r2SCAN+rVV10 predicts that the reaction F* + H* → HF(g) (recombinative desorption) at facing atoms of two dimer rows (Ge-F and Ge-H) on otherwise adsorbate-free Si(001)-(2×1) (2.36 nm² cell) has a zero-point energy correction to the activation energy of -0.11 eV.

r2SCAN+rVV10 gives the reaction GaCl3(g) → GaCl2* + Cl* (dissociative adsorption; GaCl2 goes to the Sb atom and Cl to the In atom) at two bonded surface atoms (bare In and bare Sb) on clean InSb (110) facet (1.80 nm² cell) a ZPE correction to the activation barrier, relative to the adsorbed state of -0.01 eV, a zero-point energy correction to the transition-state energy relative to the separated reactants of 0.00 eV, a ZPE(adsorbed state before reaction) − ZPE(separated reactants) of 0.01 eV and a zero-point energy correction to the reaction energy from the separated reactants to the product of 0.00 eV.

r2SCAN+rVV10 predicts that the ligand transfer F* + AlCl(CH3)2 → Cl* + AlF(CH3)2, which hands Cl to a top Sn atom (originally bonded to 5 O and 1 F) on fluorinated rutile SnO2(110) (9.3 F/nm²) (1.29 nm² cell) (remark: a structure isn't fully relaxed; its electronic state is in doubt; other bonds change too; sensitive to the slab's thickness; the path was followed in a higher electronic state; the saddle covers only part of the step) has a vibrational zero-point correction to ΔE‡, relative to the first structure on the path of 0.03 eV.

r2SCAN+rVV10 predicts that the reaction N-H* + Si(OMe)4 → N-Si(OMe)3* + MeOH (first ligand exchange) on β-Si3N4(0001) with respective NH2 and NH surface densities of 6.0 and 6.0 nm⁻² (1.50 nm² cell) has a ZPE correction to the activation energy relative to the adsorbed state of -0.12 eV, a zero-point energy correction to the transition-state energy relative to the separated reactants of -0.11 eV, a change in zero-point energy upon adsorption, before any reaction of 0.01 eV and a zero-point energy correction to the reaction energy (separated reactants to separated products) of -0.05 eV.

r2SCAN+rVV10 predicts that the ligand transfer F* + WCl6 → Cl* + WFCl5, which hands Cl to a top Si atom (originally bonded to 3 O and 1 F) on α-cristobalite SiO2(101) with 4.9 F per nm² (1.63 nm² cell) has a ZPE correction to the activation energy from the adsorbed state of 0.00 eV, a zero-point energy correction to the transition-state energy, relative to the separated reactants of 0.01 eV, a ZPE correction to E_ads before reaction of 0.01 eV and a zero-point energy correction to the reaction energy, from separated reactants to separated products of -0.01 eV.

r2SCAN+rVV10 gives the reaction Zn(CH3)2(g) → ZnCH3* + CH3* (dissociative adsorption; ZnCH3 goes to the As atom and CH3 to the Ga atom) at two top atoms that face each other across a trough (bare Ga and bare As) on clean GaAs (110) facet (1.35 nm² cell) a ZPE correction to the activation barrier, relative to the adsorbed state of -0.02 eV, a zero-point energy correction to the transition-state energy relative to the separated reactants of 0.02 eV, a ZPE(adsorbed state before reaction) − ZPE(separated reactants) of 0.04 eV and a zero-point energy correction to the reaction energy from the separated reactants to the product of 0.05 eV.

r2SCAN+rVV10 predicts that the reaction H(g) + NH2* → NH* + H2(g) (abstraction by a radical) at a surface C atom at a step's edge on otherwise H-covered 4H-SiC(0001) with bilayer steps (a neighbouring C bears H, 2.62 nm² cell) has a ZPE correction to the activation barrier, relative to the adsorbed state of -0.08 eV, a zero-point energy correction to the transition-state energy relative to the separated reactants of -0.06 eV and a ZPE(adsorbed state before reaction) − ZPE(separated reactants) of 0.02 eV.

r2SCAN+rVV10 predicts that the reaction TiCl4 → TiCl3* + Cl* (dissociative adsorption) on clean Co(0001) (0.84 nm² cell) has a ZPE correction to the activation barrier, relative to the adsorbed state of -0.01 eV, a zero-point energy correction to the transition-state energy relative to the separated reactants of -0.01 eV, a ZPE(adsorbed state before reaction) − ZPE(separated reactants) of 0.00 eV and a zero-point energy correction to the reaction energy from the separated reactants to the product of -0.01 eV.

r2SCAN+rVV10 predicts that the reaction O-H* + SnMe(NMe2)3 → O-SnMe(NMe2)2* + HNMe2 (first ligand exchange) on hydroxylated α-Al2O3(0001) slab carrying 15.3 bridging OH groups per square nanometre (1.37 nm² cell) has a ZPE correction to the activation energy relative to the adsorbed state of -0.11 eV, a zero-point energy correction to the transition-state energy relative to the separated reactants of -0.09 eV and a change in zero-point energy upon adsorption, before any reaction of 0.01 eV.

r2SCAN+rVV10 gives the reaction B(CH3)3(g) → B(CH3)2* + CH3* (dissociative adsorption) at two bonded surface atoms (bare C and bare C) on (110) surface of diamond covered with hydrogen except at the reaction site (1.07 nm² cell) a ZPE correction to the activation barrier, relative to the adsorbed state of -0.02 eV, a zero-point energy correction to the transition-state energy relative to the separated reactants of -0.02 eV, a ZPE(adsorbed state before reaction) − ZPE(separated reactants) of 0.00 eV and a zero-point energy correction to the reaction energy from the separated reactants to the product of 0.10 eV.

r2SCAN+rVV10 predicts that the reaction Si2H6(g) → SiH3* + SiH3* (dissociative adsorption; SiH3 goes to the In atom and SiH3 to the P atom) at two bonded surface atoms (bare In and bare P) on clean InP(111)A-(2×2) surface (1.80 nm² cell) has a ZPE correction to the activation barrier, relative to the adsorbed state of -0.03 eV, a zero-point energy correction to the transition-state energy relative to the separated reactants of 0.00 eV, a ZPE(adsorbed state before reaction) − ZPE(separated reactants) of 0.03 eV and a zero-point energy correction to the reaction energy from the separated reactants to the product of 0.04 eV.

r2SCAN+rVV10 predicts that the reaction Si-H* + Al(OMe)3 → Si-Al(OMe)2* + MeOH (ligand exchange on a hydrogen-ended surface) on Si(100)-(2×1) with a monolayer of hydrogen (one H on every dimerized Si) (1.18 nm² cell) has a ZPE correction to the activation energy relative to the adsorbed state of -0.06 eV, a zero-point energy correction to the transition-state energy relative to the separated reactants of -0.05 eV, a change in zero-point energy upon adsorption, before any reaction of 0.01 eV and a zero-point energy correction to the reaction energy (separated reactants to separated products) of 0.05 eV.